DFT results

lutetium aluminum carbide LuAl3C3 (space group P63/mmc), neutral aluminum vacancy defect (3-fold site), calculated in a cell of 56 atoms by PBEsol+SOC (remark: doubtful: the moment doesn't fit the electron count, so bands are partly filled on this k-mesh) -> total spin moment per cell 1.868 μ_B, highest spin moment of any atom 0.261 μ_B, maximum on-site orbital magnetic moment (absolute value) 0.000 μ_B
TlMo2O2Cl7 (space group P-1), antimony-on-molybdenum substitution (5-fold site), site fraction 1/8 by DFT-PBEsol -> total spin moment per cell 7 μ_B
CoPd6Zn intermetallic (space group P4/mmm), neutral zinc vacancy defect, calculated in a cell of 32 atoms by DFT-PBEsol (remark: doubtful) -> total spin moment per cell 12.48 μ_B
Ba2TiO4 (space group P21/c), Br substituting for O (site 1 of 4), 1 in 16 by PBEsol+U -> total spin moment per cell 1 μ_B, highest spin moment of any atom 0.758 μ_B
hexagonal La2O2S, arsenic-on-sulfur substitution, doped with 25% arsenic and biaxially strained by +3% in the (0001) plane by WC -> total spin moment per cell 1 μ_B, highest spin moment of any atom 0.470 μ_B
Ca3Mn6S2I16 (space group C2/m), closely spaced dopants by BEEF-vdW -> total spin moment per cell 28 μ_B, highest spin moment of any atom 4.385 μ_B
magnesium titanium oxide Mg6TiO8 (space group Fm-3m), gallium-on-magnesium substitution, with 16.7% gallium by DFT-r2SCAN (remark: doubtful) -> total spin moment per cell 0.984 μ_B, highest spin moment of any atom 0.669 μ_B
rhombohedral Ba2BiTaO6, tungsten-on-tantalum substitution, site fraction 1/4 by DFT-r2SCAN -> total spin moment per cell 0.999 μ_B, highest spin moment of any atom 0.697 μ_B
MgZn5SSe5 (space group Pm), phosphorus-on-selenium substitution (site 5 of 5), site fraction 1/10 by r2SCAN+D3(BJ)-ATM (remark: doubtful: the moment doesn't fit the electron count, so bands are partly filled on this k-mesh) -> total spin moment per cell 0.554 μ_B, highest spin moment of any atom 0.138 μ_B
MoNi7 (space group Fm-3m), neutral Mo-on-Ni antisite (next to 12 Ni), 32-atom cell by DFT-HSE06 (remark: doubtful) -> total spin moment per cell 10.98 μ_B
ordered ZnS0.25Te0.75 (space group P3m1), gold-on-zinc substitution (site 4 of 4), site fraction 1/16 by DFT-r2SCAN (remark: doubtful: the moment doesn't fit the electron count, so bands are partly filled on this k-mesh) -> total spin moment per cell 0.556 μ_B, highest spin moment of any atom 0.087 μ_B
potassium lithium sulfide KLiS (space group P63/mmc), bismuth-on-sulfur substitution, site fraction 1/8 by PBEsol+SOC (remark: doubtful: the moment doesn't fit the electron count, so bands are partly filled on this k-mesh) -> total spin moment per cell 0.537 μ_B, highest spin moment of any atom 0.169 μ_B, maximum on-site orbital magnetic moment (absolute value) 0.091 μ_B
nordenskiöldine (CaB2SnO6), neutral calcium vacancy defect, calculated in a cell of 40 atoms by MS0 -> total spin moment per cell 2 μ_B, highest spin moment of any atom 0.183 μ_B
Ti2AgAl3 intermetallic (space group R-3m), neutral silver vacancy defect, calculated in a cell of 24 atoms by r2SCAN+SOC (remark: doubtful) -> total spin moment per cell 8.145 μ_B, highest spin moment of any atom 0.929 μ_B
zinc-blende SiC, vanadium-on-silicon substitution, with 3.7% vanadium by DFT-r2SCAN -> total spin moment per cell 1 μ_B, highest spin moment of any atom 0.831 μ_B
rubidium beryllium chloride RbBeCl3 (space group C2/m), neutral hydrogen in an interstitial position, calculated in a cell of 30 atoms by DFT-r2SCAN -> total spin moment per cell 1 μ_B, highest spin moment of any atom 0.734 μ_B
SrPO3F (space group P21/c), sulfur-on-fluorine substitution, site fraction 1/4 by r2SCAN+D4 -> total spin moment per cell 1 μ_B, highest spin moment of any atom 0.471 μ_B
zinc bismuth fluoride ZnBi2F12, neutral fluorine vacancy defect (site 3 of 6) in a sheet, calculated in a cell of 30 atoms by BEEF-vdW (remark: doubtful) -> total spin moment per cell 0.500 μ_B, highest spin moment of any atom 0.098 μ_B
AgNiSO4F (space group P-1), neutral Ni vacancy (site 1 of 2), 32-atom cell by DFT-r2SCAN -> total spin moment per cell 4 μ_B, highest spin moment of any atom 1.778 μ_B
strontium copper hafnium selenide Sr2Cu2HfSe5 (space group C2/m), cobalt-on-copper substitution, with 25% cobalt by DFT-r2SCAN -> total spin moment per cell 2 μ_B, highest spin moment of any atom 1.921 μ_B
ordered Hf0.8Zr0.2S1.8Se0.2 (space group P3m1), neutral hafnium interstitial, calculated in a cell of 60 atoms by HSE06+D3(BJ) (remark: doubtful) -> total spin moment per cell 0.500 μ_B, highest spin moment of any atom 0.042 μ_B
barium vanadium nitride Ba2VN3 (space group Cmcm), neutral nitrogen vacancy defect (5-fold site), calculated in a cell of 36 atoms by r2SCAN-L (remark: doubtful: the moment doesn't fit the electron count, so bands are partly filled on this k-mesh) -> total spin moment per cell 0.828 μ_B, highest spin moment of any atom 0.174 μ_B
ordered Mg0.5Hg0.25Zn0.25S (space group P3m1), neutral fluorine in an interstitial position, calculated in a cell of 32 atoms by vdW-DF2 (remark: doubtful) -> total spin moment per cell 0.000 μ_B, highest spin moment of any atom 0.000 μ_B
ScInTe3 (space group Cc), Mn substituting for Sc, 1 in 6 by DFT-r2SCAN (remark: doubtful: the moment doesn't fit the electron count, so bands are partly filled on this k-mesh) -> total spin moment per cell 4.143 μ_B, highest spin moment of any atom 4.325 μ_B
Ba2YB2O6Cl (space group P21/m), Sr substituting for Y, 1 in 4 by r2SCAN+D3(BJ) -> total spin moment per cell 0.999 μ_B, highest spin moment of any atom 0.067 μ_B
orthorhombic CuGeO3, carbon-on-germanium substitution, site fraction 1/6 by LDA+U (remark: not the ground state) -> total spin moment per cell 6 μ_B, highest spin moment of any atom 0.690 μ_B
Al2NP (space group Pmn21), neutral N vacancy, 32-atom cell by mBJ -> total spin moment per cell 1 μ_B, highest spin moment of any atom 0.067 μ_B
1T-PtS2 (space group P-3m1), Bi substituting for Pt, 1 in 9 by DFT (LDA) (remark: doubtful) -> total spin moment per cell 0.000 μ_B, highest spin moment of any atom 0.000 μ_B
CaTiGeO5 (space group C2/c), indium-on-titanium substitution, site fraction 1/4 by DFT-r2SCAN -> total spin moment per cell 1 μ_B, highest spin moment of any atom 0.283 μ_B
BaSc2O4 (space group I41/amd), Br substituting for O, 1 in 16 by r2SCAN+D3(BJ)-ATM -> total spin moment per cell 1 μ_B, highest spin moment of any atom 0.189 μ_B
MoO3-II (space group P21/m), zinc-on-molybdenum substitution, with 25% zinc by LAK -> total spin moment per cell 4 μ_B, highest spin moment of any atom 1.468 μ_B
CuGaSi2O6 (space group R3), neutral gallium-on-silicon antisite (site 2 of 2), calculated in a cell of 40 atoms by DFT-r2SCAN -> total spin moment per cell 1 μ_B, highest spin moment of any atom 0.245 μ_B